optB88-vdW//rev-vdW-DF2 gives the reaction H2* + F* → HF* + H* on Si/Ti-terminated C54-TiSi2(131) (axes a < b < c) (remark: not checked against measurements) a reaction energy (each species adsorbed separately) of 1.44 eV.
optB88-vdW//rev-vdW-DF2 gives CHCC* → CH* + C2* on Mo(110) (remark: the same calculation in rev-vdW-DF2 missed its lab check) an activation barrier from the adsorbed reactant of 0.47 eV.
HISS gives N-site Ge in wurtzite gallium nitride (total spin moment of 2 μB in the +3 charge state and 3 μB in the +2 charge state) (remark: one charge is never the lowest (negative U); the same atoms are lower as another defect; the spin is unsure; a lower electronic state was found; one vibration describes it poorly; such values missed their lab check) a Huang Rhys factor (charge +3, from the geometry of charge +2) of 28, an effective phonon energy (charge +3, along the +3/+2 configuration coordinate) of 34 meV, a Huang Rhys factor (charge +2, from the geometry of charge +3) of 81, an effective phonon energy (charge +2, along the +3/+2 configuration coordinate) of 32 meV and an emission width at 0 K (electron capture at charge +3) of 0.38 eV.
r2SCAN+rVV10 on rescaled r2SCAN geometries predicts that N trapped at a vacancy of Si in Pd2Si in P-62m (the lowest of the inequivalent Si sites, N next to 1 Si and 3 Pd, host Si displaced off the lattice sites) (remark: not checked against measurements; the whole cell distorts, so it may depend much on the cell's size) has a binding energy of interstitial N to the vacancy (positive if they attract, without zero-point energy) of 0.65 eV and a binding energy of interstitial N to the vacancy (positive if they attract, with zero-point energy from r2SCAN) of 0.64 eV.
r2SCAN+rVV10//rev-vdW-DF2 gives the reaction CH3C(N)NCH(CH2)CH2* → CH3C(N)NCH(CH)CH2* + H* on Al/Co-terminated CoAl(110) (remark: the same calculation in rev-vdW-DF2 missed its lab check; the slab's lower magnetic state isn't used) an activation barrier from the adsorbed reactant of 0.50 eV.
HSE06 gives polar orthorhombic (Pca21) ZrO2 with La on 6.25% of the cation sites and compensating vacancies on 1.56% of the O sites (stress-free, one quasi-random Zr30La2O63 cell, single domain, axis 1 the long one and 3 along the polarization as counted from fluorite) (remark: not checked against measurements) a piezoelectric constant d33 of -1.7 pm/V, a piezoelectric constant d31 of -4.8 pm/V, a piezoelectric constant d32 of -2.8 pm/V, a piezoelectric constant d15 of -6.3 pm/V, a piezoelectric constant d24 of 7.0 pm/V and a piezoelectric constant d33,f of a clamped film (along c) of -3.89 pm/V.
PBE0-D3(BJ)/SMD//B3LYP-D4 gives OH⁻-mediated Si–N bond breaking in the Si(NHSiH3)2(NH2)-NH2 cluster model of silicon nitride in water (associative pathway, 3 additional explicit waters, etchant concentration 1 mol/L) (remark: this method missed its lab check; ωB97M-V's Si-N barriers are far below those from measured etch rates) a Gibbs energy barrier at 25 °C (largest rise from the reactants or any minimum reached first) of 62.4 kJ/mol and a log10 of the Eyring rate per bond in s⁻¹ (25 °C, 1 mol/L of etchant) of 1.9.
ωB97M-V//ωB97X-D3(BJ) predicts that the gas-phase dissociative electron attachment e⁻ + WF5(NHtBu) → WF5⁻ + NHtBu (remark: not checked against measurements) has a thermochemical threshold energy at 0 K of 0.80 eV.
r2SCAN+rVV10 predicts that anatase TiO2 with 2 Sc for Ti and 1 W for Ti in 16 formula units (lowest arrangement found, stress-free, space group P-4m2, the ideal anatase cell's axes a ≤ b) (remark: this method missed its lab check; functionals give different space groups) has a soft-mode frequency along a of 31 cm-1, a soft-mode frequency along b of 31 cm-1, a soft-mode frequency along c of 338 cm-1, a soft-mode share of the ionic permittivity along a of 0.66, a soft-mode share of the ionic permittivity along b of 0.66 and a soft-mode share of the ionic permittivity along c of 0.57.
rev-vdW-DF2 predicts that the reaction SiH3SiH2SiH2* → SiH3SiH2* + SiH2* on Ru/Si-terminated CsCl-type RuSi(110) (remark: this method missed its lab check; an adsorbate has partly split; the barrier may be too low, as DFT didn't follow the whole path) has an activation barrier from the adsorbed reactant of 0.81 eV.
DD-RSH-CAM gives N-site P in YAl3N4 in Cm (atomically ordered alloy, substitution at the 2a Wyckoff site, 4 neighbouring Al atoms, average site–Al distance 2.02 Å) (remark: this charge state isn't settled) a distance from the P atom to its nearest neighbour, N (charge +3) of 1.66 Å, a displacement of the P atom from the lattice site (charge +3) of 0.28 Å, a distance from the P atom to its nearest neighbour, N (charge +2) of 1.74 Å, a displacement of the P atom from the lattice site (charge +2) of 0.19 Å, a distance from the P atom to its nearest neighbour, Al (charge 0) of 2.34 Å and a displacement of the P atom from the lattice site (charge 0) of 0.10 Å.
transition-state theory on r2SCAN+rVV10 gives the reaction [C4H9S]* + AlMe2(OiPr) → Me* + [C4H9S]AlMe(OiPr) (AlMe2(OiPr) = isopropoxodimethylaluminium) at a full inhibitor layer of butanethiol (bound by BuSH → C4H9S* + ½ H2; 6.1 per nm²), less one molecule per cell, on clean Cu(111) (surface cell area 1.48 nm², p = 10 Pa) (remark: not checked against measurements; an unconfirmed saddle; with estimated vibrations) a Arrhenius activation energy of the reaction from the adsorbed state (250 °C) of 1.05 eV, a log10 of the prefactor of the reaction from the adsorbed state in s⁻¹ (250 °C) of 13.1, a log10 of the rate constant of the reaction from the adsorbed state in s⁻¹ (250 °C) of 2.9, a log10 of the reverse rate constant in s⁻¹ (250 °C) of 12.1 and a log10 of the reaction probability per collision (250 °C) of -9.2.